[PBEsol] Pb2LaNbO6 [Fm-3m, No. 225]: electron effective mass = 0.28 m_e
[LDA] GaB3N2P2 [P-6m2, No. 187]: electron effective mass = 0.35 m_e
[r2SCAN] Ga2BN3 [R3, No. 146]: electron effective mass = 0.32 m_e
[PBE+D3(BJ)] W2S3Te [P-3m1], P3m1 order with 5% unlike pairs (remark: doubtful: the gap is so narrow that the bands may be inverted): electron effective mass = 0.88 m_e
[LDA] Pb2ZrTiO6 [P4/mmm] (remark: doubtful): electron effective mass = 0.71 m_e
[optB86b-vdW+U] KNaCr2Se4 [C2/m, No. 12], FM ordering (remark: doubtful): electron effective mass = 0.38 m_e
[AM05] VCoSi [F-43m]: electron effective mass = 0.35 m_e
[PBE] InGaN2 [P3m1, No. 156] (remark: doubtful: the gap is so narrow that the bands may be inverted): electron effective mass = 0.05 m_e
[LDA] HfWO5 [Pmn2_1, No. 31]: electron effective mass = 0.60 m_e
[PBEsol] YSc2AlN4 [Cm, No. 8] (remark: doubtful: the gap is so narrow that the bands may be inverted): electron effective mass = 0.26 m_e
[r2SCAN] CsCu2Cl3 [Cmcm, No. 63], +1.6% equibiaxial strain in (001): electron effective mass = 0.43 m_e
[PBEsol] Cd3MnTe4 [Pmm2], +4.5% biaxial strain in the (001) plane, other dimensions held: electron effective mass = 0.09 m_e
[r2SCAN] TiGe2O6 [C2, No. 5]: electron effective mass = 1.65 m_e
[PBE] RbAu3S2 [C2/m, No. 12], -0.75% axial strain in the [010] direction: electron effective mass = 0.38 m_e
[PBE+D3(BJ)] In5Ga3Se6S2 [P3m1, No. 156], -0.8% axial strain in the [0001] direction: electron effective mass = 0.09 m_e
[r2SCAN] cesium hexafluorobismuthate [R-3, No. 148]: electron effective mass = 1.19 m_e
[GLLB-SC] T2-MgAl2C2, -2.4% equibiaxial strain in (11-20), other strain components zero: electron effective mass = 0.38 m_e
[PBEsol] SnSi3O8 [Fmm2, No. 42]: electron effective mass = 0.88 m_e
[mBJ] β-NaFeO2-type magnesium silicon nitride, +0.8% equibiaxial strain in (001): electron effective mass = 0.38 m_e
[LDA+U] MgHfO3 [Cmce]: electron effective mass = 0.56 m_e
[LDA+U] La2Mn2O7 [Fd-3m, No. 227]: electron effective mass = 0.89 m_e
[r2SCAN] cubic boron arsenide, sheared by +3.38% between the [110] and [001] axes: electron effective mass = 0.30 m_e
[rev-vdW-DF2] PbZnS2 [P-6m2, No. 187] (remark: doubtful): electron effective mass = 0.22 m_e
[PBE] lead metastannate [I4/m, No. 87]: electron effective mass = 0.52 m_e